Crystal & Functional & Result \\
\hline
cubic CsPbBr3(100)/orthorhombic SrZrO3(010) junction & r²SCAN+rVV10 & work of separation 1.06 J/m2; shortest interatomic distance across the interface 2.47 Å; potential step due to the interface dipole 1.18 eV \\
Pm-3n Mo3Ge(100) on Pm-3n W(100) & r²SCAN+rVV10 & work of separation 7.01 J/m2; shortest interatomic distance across the interface 2.49 Å; interfacial contact potential -1.04 eV \\